triclinic ZnTiO3 (zinc metatitanate) [P-1] was studied in r²SCAN, where its formation energy per atom equals -2.53 eV atom⁻¹. Measurements on ZnTiO3 (R-3) find a formation enthalpy of -309.1 kcal/mol (298 K).